1. Ti6PdGaN2 (space group Fm-3m): r²SCAN (remark: the magnetic order is undecided) maximum local magnetic moment 0.21 μ_B, magnetisation μ_0M 0.15 T, spin polarization ratio at the Fermi energy (absolute value) 52 %, lowest energy among non-FM spin configurations, referenced to FM 1.5 meV per magnetic atom
2. LaCo2 (space group P6/mmm, #191): r²SCAN maximum local magnetic moment 1.71 μ_B, magnetisation μ_0M 0.00 T, spin polarization ratio at the Fermi energy (absolute value) 0.00 %, lowest energy among non-FM spin configurations, referenced to FM -58 meV per magnetic atom